formula; space group; case; method; result
Ga2AuPt3Mg4; C2; +1% equibiaxial strain in (001); PET-OMAD-S (machine-learned potential); volume per atom 17.7 Å³ per atom
LiTiRhSn; F-43m; -; TASK; calculated band gap Eg 1.28 eV
CaPbTeBr2; P2/m; -; rVV10; "reciprocal of the direction-averaged inverse hole effective mass 0.797 mₑ; shear modulus (VRH average) 11.40 GPa; Hill-averaged Young's modulus 29.31 GPa; highest Γ-point phonon frequency of the simulation cell 194.4 cm⁻¹; Pb2TeBr2–Ca2TeBr2 mixing energy (R-3m endmembers as reference) -2.134 meV atom⁻¹; ν_VRH 0.285"
Hg6S3Se2Te; P3m1; -; DFT-r2SCAN; ΔEf -0.21 eV/atom